| Formula | Symmetry | Case | Method | Remark | Result | experiment |
|---|---|---|---|---|---|---|
| Ge2 Ti1 Zr1 | No. 38 | +1% (001) biaxial strain | RPBE | - | calculated band gap 0.00 eV | - |
| Bi1 Sb1 Se2 Te1 | - | sheet | PBE | doubtful | electron affinity 4.83 eV | - |
| Hf1 Se4 Zr1 | No. 119 | uniaxial strain ε = +1.5% along [001] | PBE | - | energy relative to the unstrained cell 0.473 meV/atom; uniaxial stress, positive in tension 0.395 GPa | - |
| Cd1 Mg6 O8 Zn1 | No. 12 | uniaxial strain ε = +1.5% along [100] | vdW-DF | - | hole mass (harmonic mean over directions) 1.112 m_e; energy relative to the unstrained cell 1.979 meV/atom; uniaxial stress, positive in tension 3.898 GPa | - |
| Cd1 S1 | No. 186 | - | HSE06@PBE | - | calculated band gap 1.92 eV | Cd1 S1 (sphalerite, F-43m): band gap = 2.42 eV (298 K) |
| O6 Pb1 Sn1 Ti2 | No. 99 | - | r²SCAN | - | volume 13.3 Å³ per atom | - |
| Ir3Co5 | Fmm2 | -1.2% biaxial strain in the (100) plane | PBEsol | - | volume 11.8 Å³ per atom | - |
| Cd1 Mg1 S2 | No. 166 | +1.5% (0001) biaxial strain, out-of-plane dimension fixed | TASK | doubtful | hole mass (harmonic mean over directions) 0.737 m_e | - |